Calculated properties

## YAl3O6 in C2/m, (131) surface
DFT-r2SCAN results
surface energy per unit area: 1.20 J/m²

## Nb2InN in P63/mmc
DFT-r2SCAN results
shear modulus: 73 GPa
Young modulus: 191 GPa

## ordered ZnSe$_{0.75}$S$_{0.25}$ in P$\bar{4}$3m, wavelength: 405, thickness: 500, diameter: 20, bias: 1.2, gap: HSE06, bands: semilocal
AMSET (on r2SCAN's bands) results
electron mobility in the photodiode: 420.1 cm²/Vs
hole mobility in the photodiode: 38.5 cm²/Vs

## Al$_2$CaO$_4$ in P6$_3$mc
DFT-r2SCAN results
shear modulus: 24 GPa
Young modulus: 62 GPa

## Al$_3$HfTa$_2$Ti in P$\bar{6}$m2
DFT-r2SCAN results
mean linear thermal expansion coefficient at room temperature within the full quasi-harmonic approximation (r2SCAN): 7.9 10⁻⁶/K
r²SCAN fraction of the positive part of CTE(300 K) compensated by modes with γ$_i$ < 0: 0.00 %

## LiBe5NOF12 in Cm
HSE06+D3 results
cell volume per atom: 16.5 Å³/atom

## ordered YSn$_{0.5}$Si$_{0.5}$Te$_3$ in Cmc2$_1$
DFT-HSE06 results
calculated bandgap energy: 1.28 eV

## AgCuSb$_2$Se$_4$ in P2$_1$/m
DFT-r2SCAN results
ρ$_{calc}$: 5.91 g/cm^3
energy relative to the most stable decomposition products: 13 meV per atom
atomization energy per atom: 2.98 eV per atom

## BeS$_2$Zn(01$\bar{1}$8) surface in R3m
r2SCAN+rVV10 results
surface energy per unit area: 0.71 J/m²

## F$_8$SSi in R3
the Bethe-Salpeter equation for an X-ray absorption spectrum (on r2SCAN's bands) results
X-ray absorption cross section at the first maximum of the sulfur K edge from the Bethe–Salpeter equation: 1.45 Mb

## NbFeSb in F-43m, (111) surface, no spin
DFT-r2SCAN results
remark: may be polar
surface energy per unit area: 2.06 J/m²

## AsScTe in Pnma
DFT-HSE06 results
calculated smallest direct gap: 0.58 eV

## C$_{12}$GeSi$_{11}$ in P$\bar{4}$m2
DFT-r2SCAN results
cell volume per atom: 10.4 Å³/atom

## eta-AuSn4 in Ccce, (010) surface
DFT-r2SCAN results
work function φ: 4.05 eV

## Zr9S in Fddd, (110) surface
DFT-r2SCAN results
surface energy per unit area: 1.55 J/m²

## Bi$_2$Se$_4$Sr in R$\bar{3}$m
r2SCAN+rVV10 results
E$_f$: -0.96 eV per atom

## NiSe$_4$Y$_5$ in I4/m
DFT-r2SCAN results
ρ$_{calc}$: 5.69 g/cm^3
energy relative to the most stable decomposition products: 33 meV per atom
atomization energy per atom: 5.25 eV per atom
density of states at the Fermi energy: 0.53 per eV per atom

## Gd2CuTiO6 in P-1
r2SCAN+U results
cell volume per atom: 11.6 Å³/atom

## ScSe$_2$Tl in R$\bar{3}$m, temperature: 300, bands: hse06, carriers: electrons, doping: 19
r2SCAN's bands fitted to HSE06's (with spin-orbit coupling) results
E$_g$ used (HSE06+SOC): 0.89 eV

## ScTiTe2 in P-3m1
DFT-r2SCAN results
net magnetic moment μ: 0.00 μ_B/atom

## rock-salt LaTe
DFT-r2SCAN results
net magnetic moment μ: 0.00 μ_B/atom

## wurtzite FeN in P63mc, (0001) surface, no spin
DFT-PBEsol results
surface energy per unit area: 1.40 J/m²

## Ac4Cd5In3 in P3m1
r2SCAN+rVV10 results
E$_f$: -0.52 eV per atom

## FeCo4RuBe24Al4Si2 in P3m1
DFT-r2SCAN results
ρ$_{calc}$: 4.11 g/cm^3
energy relative to the most stable decomposition products: 1 meV per atom
atomization energy per atom: 4.33 eV per atom